First-principles data

Crystal; Space group; Case; Functional; Result
Si2N2O; Cmc21; Al on Si's site next to N on O's site, charge 0, spin 1, about C1 symmetry, nucleus: N with 3 Si at 1.69 to 1.74 Å, 2.74 Å from the atom with the most spin; DFT-HSE06; "isotropic ¹⁴N hyperfine coupling a 0.90 MHz; axial ¹⁴N hyperfine coupling b (A∥ = a + 2b) 1.45 MHz; quadrupole coupling eQVzz/h of ¹⁴N -1.84 MHz; field-gradient asymmetry η 0.03; net spin on the atom (in its Voronoi cell) 0.046 electrons; net s spin on the atom (in its PAW sphere) 0.001 electrons"
h-BN; -; substitutional C on the N site neighboring substitutional C on the N site (C_N–C_N), at the measured lattice, charge -1, spin 1/2, about C2v symmetry, nucleus: N with 3 B at 1.43 to 1.46 Å, 2.54 Å from the atom with the most spin, mean of 2 alike; DD-PBE0 on HSE06 geometries; "isotropic ¹⁴N hyperfine coupling a 0.20 MHz; axial ¹⁴N hyperfine coupling b (A∥ = a + 2b) 0.83 MHz; quadrupole coupling eQVzz/h of ¹⁴N -0.50 MHz; net spin on the atom (in its Voronoi cell) 0.016 electrons"
theta-Al2O3; C2/m; Ga on Al's site next to N on O's site, charge 0, spin 1/2, on the Al site with 4 O at a mean 1.77 Å and the O site with 3 Al at a mean 1.79 Å, about C1 symmetry, nucleus: N with 2 Al at 1.82 to 1.90 Å and 1 Ga at 1.85 Å, part of the defect and with the most spin; DD-PBE0 on HSE06 geometries; "isotropic ¹⁴N hyperfine coupling a 29.0 MHz; axial ¹⁴N hyperfine coupling b (A∥ = a + 2b) 40.9 MHz; quadrupole coupling eQVzz/h of ¹⁴N 5.21 MHz; net spin on the atom (in its Voronoi cell) 0.873 electrons"
wurtzite AlN; P63mc; Li on Al's site next to Mg on Al's site, charge -1, spin 1, about Cs symmetry, nucleus: N with 3 Al at 1.90 to 1.91 Å and 1 Li at 2.23 Å, 3.48 Å from the atom with the most spin; DFT-HSE06; "isotropic ¹⁴N hyperfine coupling a 10.4 MHz; axial ¹⁴N hyperfine coupling b (A∥ = a + 2b) 17.6 MHz; quadrupole coupling eQVzz/h of ¹⁴N 5.59 MHz; field-gradient asymmetry η 0.02; net spin on the atom (in its Voronoi cell) 0.761 electrons; net s spin on the atom (in its PAW sphere) 0.017 electrons"
wurtzite GaN; -; substitutional Be on the Ga site neighboring substitutional In on the Ga site (Be_Ga–In_Ga), charge 0, spin 1/2, about C1 symmetry, nucleus: N with 3 Ga at 1.94 Å, with the most spin; DD-PBE0 on HSE06 geometries; "isotropic ¹⁴N hyperfine coupling a 27.7 MHz; axial ¹⁴N hyperfine coupling b (A∥ = a + 2b) 35.5 MHz; quadrupole coupling eQVzz/h of ¹⁴N 4.28 MHz; net spin on the atom (in its Voronoi cell) 0.766 electrons"
beta-Si3N4; P63/m; C on Si's site next to Ti on Si's site, charge +1, spin 1/2, about C1 symmetry, nucleus: N with 3 Si at 1.74 to 1.75 Å, 2.81 Å from the atom with the most spin; PBEsol on HSE06 geometries; "isotropic ¹⁴N hyperfine coupling a 4.51 MHz; axial ¹⁴N hyperfine coupling b (A∥ = a + 2b) 4.36 MHz; quadrupole coupling eQVzz/h of ¹⁴N -1.58 MHz; net spin on the atom (in its Voronoi cell) 0.081 electrons"
cubic Y2O3; -; substitutional N on the O site neighboring substitutional N on the O site (N_O–N_O), charge +1, spin 1/2, about C2 symmetry, nucleus: N with 1 N at 1.38 Å and 3 Y at 2.27 to 2.48 Å, part of the defect and with the most spin, mean of 2 alike; DD-PBE0 on HSE06 geometries; "isotropic ¹⁴N hyperfine coupling a 13.2 MHz; axial ¹⁴N hyperfine coupling b (A∥ = a + 2b) 21.9 MHz; quadrupole coupling eQVzz/h of ¹⁴N -4.32 MHz; net spin on the atom (in its Voronoi cell) 0.446 electrons"
InGaZnO4; P2/m; interstitial N, Ga and Zn ordered in rows, charge 0, spin 1/2, about Cs symmetry, nucleus: N with 1 O at 1.34 Å, 1 Ga at 1.91 Å and 1 In at 2.18 Å, part of the defect and with the most spin; PBEsol on HSE06 geometries; "isotropic ¹⁴N hyperfine coupling a 19.0 MHz; axial ¹⁴N hyperfine coupling b (A∥ = a + 2b) 34.5 MHz; quadrupole coupling eQVzz/h of ¹⁴N -4.47 MHz; net spin on the atom (in its Voronoi cell) 0.686 electrons"